With DFT-r2SCAN, we obtain for LuB$_{3}$C$_{3}$ (P-62m, #189) a net magnetic moment of 0.00 μB per atom.